Calculations on neutral Mg on the Sr site in SrMg₄Zn in Pmma (relative to the pure elements, supercell of 48 atoms) with PBEsol yield a ΔEf of 1.0 eV.
With MACE-MPA-0 (machine-learned potential), we obtain for neutral Ge on the Li site (site 2 of 2) in Li₂PbGeCl₆ in R3 (relative to the pure elements, supercell of 40 atoms) a ΔEf of 3.3 eV.
Calculations on neutral Mg on the Sb site in Mg₂Pd₃Sb in P3̄m1 (relative to the pure elements, supercell of 36 atoms) with vdW-DF2 (remark: doubtful: it includes the strain energy of another functional's geometry) yield a ΔEf of -2.1 eV.
With PET-OMat-S (machine-learned potential), we obtain for a neutral Ca vacancy (site 1 of 2) in Ca₂PtSi in R3m (relative to the pure elements, supercell of 28 atoms) a ΔEf of 2.0 eV.
Calculations on a neutral Te vacancy (next to 1 Ga and 5 In) in In₂GaTe₂Se in I4mm (relative to the pure elements, supercell of 30 atoms) with PBEsol yield a ΔEf of 1.0 eV.
With HSE06, we obtain for a neutral C vacancy (next to 6 Cr) in Ti₂Cr₂C₃N in R3̄m (relative to the pure elements, supercell of 32 atoms) (remark: doubtful: it includes the strain energy of another functional's geometry) a ΔEf of -7.5 eV.
With PBEsol, we obtain for a neutral N vacancy in Hf₂TiInN in P4/mmm (relative to the pure elements, supercell of 30 atoms) a ΔEf of 3.8 eV.
Calculations on a neutral Zn vacancy in Cs₂SnZn₂Te₄ in P1̄ (relative to the pure elements, supercell of 27 atoms) with HSE06 (remark: doubtful: it includes the strain energy of another functional's geometry) yield a ΔEf of 1.5 eV.
Calculations on neutral Pt on the Sb site in PtSiSb in Pbca (relative to the pure elements, supercell of 24 atoms) with HSE06 (remark: doubtful: it includes the strain energy of another functional's geometry) yield a ΔEf of 1.7 eV.
With r2SCAN, we obtain for a neutral Ga vacancy in Hf₅IrGa₂ in Fmmm (relative to the pure elements, supercell of 32 atoms) a ΔEf of 2.3 eV.
With PET-OMat-S (machine-learned potential), we obtain for a neutral Nb vacancy in Ta₂NbN₃ in P6₃/mmc (relative to the pure elements, supercell of 48 atoms) a ΔEf of 2.1 eV.
Calculations on a neutral Rh-on-Nb antisite in NbRh5Si in P4/mmm (28-atom cell, from the pure elements) with r²SCAN+SOC (remark: doubtful: it includes the strain energy of another functional's geometry) yield a ΔEf of 2.9 eV.
With r2SCAN, we obtain for a neutral Nb vacancy in Nb₂GaC (niobium gallium carbide) in R3̄m (relative to the pure elements, supercell of 28 atoms) a ΔEf of 2.7 eV.
With r2SCAN, we obtain for a neutral Ni vacancy (next to 7 Fe, 4 Ni and 1 Si) in Fe5Ni6Si in C2/m (24-atom cell, from the pure elements) a ΔEf of 1.9 eV.
Calculations on the neutral La self-interstitial in LaRhGa₅ in P4/mmm (relative to the pure elements, supercell of 28 atoms) with HSE06 (remark: doubtful: it includes the strain energy of another functional's geometry) yield a ΔEf of -1.5 eV.
Calculations on neutral Ga on the Pd site in Ca₂Pd₃Ga in R3̄m (relative to the pure elements, supercell of 24 atoms) with r2SCAN yield a ΔEf of 0.6 eV.